1. amorphous Ga-Zn oxide (Ga:Zn = 5:1), Ga atom (bonded to 4 O; 3.44 Å from the defect) at an O vacancy (charge +2; the missing O was bonded to 3 Ga; nearest metals Ga at 1.6 Å, Ga at 2.2 Å, Ga at 2.6 Å, Ga at 3.3 Å and Ga at 3.4 Å): LAK on r2SCAN geometries (remark: such values missed their lab check; a learned potential made the glass; includes a lasting rearrangement of the glass) quadrupole coupling C_Q of ⁷¹Ga 11.2 MHz
2. amorphous Ga₂O₃ (a-Ga₂O₃), Ga atom (bonded to 5 O; 3.78 Å from the defect) at an O vacancy holding one H (charge +1; as H on metal; the missing O was bonded to 3 Ga; nearest metals Ga at 1.9 Å, Ga at 1.9 Å, Ga at 2.2 Å, Ga at 3.2 Å and Ga at 3.4 Å): HSE06 on r2SCAN geometries (remark: such values missed their lab check; a learned potential made the glass) quadrupole coupling C_Q of ⁷¹Ga -11.1 MHz
3. amorphous gallium zinc oxide with an atomic Ga:Zn ratio of 1:1, Ga atom (bonded to 4 O at 1.80 to 1.95 Å), defect-free, quenched sample 8: HSE06 on r2SCAN geometries (remark: such values missed their lab check; a learned potential made the glass) quadrupole coupling C_Q of ⁷¹Ga -21.8 MHz
4. amorphous gallium zinc oxide with an atomic Ga:Zn ratio of 2:1, Ga atom (bonded to 4 O at 1.78 to 1.92 Å), defect-free, quenched sample 4: HSE06 on r2SCAN geometries (remark: such values missed their lab check; a learned potential made the glass) quadrupole coupling C_Q of ⁷¹Ga 19.0 MHz
5. amorphous oxide with a metal composition of In:Ga:Zn = 2:3:1, Ga atom (bonded to 4 O; 3.59 Å from the defect) at an O vacancy holding one H (charge +1; as H on metal; the missing O was bonded to 2 In, 1 Ga and 1 Zn; nearest metals Ga at 2.1 Å, In at 2.2 Å, Zn at 2.3 Å, In at 2.9 Å and Ga at 3.5 Å): HSE06 on r2SCAN geometries (remark: such values missed their lab check; a learned potential made the glass) quadrupole coupling C_Q of ⁷¹Ga -16.2 MHz
6. amorphous indium gallium oxide with an atomic In:Ga ratio of 2:1, Ga atom (bonded to 4 O; 3.67 Å from the defect) at an O vacancy holding one H (charge +1; as H on metal; the missing O was bonded to 4 In; nearest metals In at 2.0 Å, In at 2.3 Å, In at 2.4 Å, In at 2.5 Å and In at 3.3 Å): HSE06 on r2SCAN geometries (remark: such values missed their lab check; a learned potential made the glass; includes a lasting rearrangement of the glass) quadrupole coupling C_Q of ⁷¹Ga 13.9 MHz
7. amorphous indium gallium oxide with an atomic In:Ga ratio of 1:2, Ga atom (bonded to 5 O; to 4 O without the defect; 2.66 Å from the defect) at interstitial H (charge +1; as a hydroxyl; nearest metals Ga at 2.3 Å, In at 2.6 Å, In at 2.6 Å, Ga at 2.7 Å and Ga at 2.7 Å): r²SCAN (remark: such values missed their lab check; a learned potential made the glass) quadrupole coupling C_Q of ⁷¹Ga 15.0 MHz, field-gradient asymmetry η 0.64
8. amorphous oxide with a metal composition of In:Ga:Zn = 1:4:1, Ga atom (bonded to 4 O at 1.82 to 1.85 Å), defect-free, quenched sample 6: r²SCAN (remark: such values missed their lab check; a learned potential made the glass; the sign means little, as η is near 1) quadrupole coupling C_Q of ⁷¹Ga -9.0 MHz, field-gradient asymmetry η 0.98
9. amorphous indium gallium oxide with an atomic In:Ga ratio of 1:5, Ga atom (bonded to 4 O; 2.52 Å from the defect) at an O vacancy holding two H (charge +2; as one H on metal and a hydroxyl; the missing O was bonded to 3 Ga; nearest metals Ga at 1.8 Å, Ga at 2.1 Å, Ga at 2.1 Å, Ga at 3.1 Å and Ga at 3.6 Å): HSE06 on r2SCAN geometries (remark: such values missed their lab check; a learned potential made the glass) quadrupole coupling C_Q of ⁷¹Ga -33.1 MHz
10. amorphous indium gallium oxide with an atomic In:Ga ratio of 1:1, Ga atom (bonded to 5 O at 1.83 to 1.98 Å), defect-free, quenched sample 6: r²SCAN (remark: such values missed their lab check; a learned potential made the glass) quadrupole coupling C_Q of ⁷¹Ga 28.0 MHz, field-gradient asymmetry η 0.60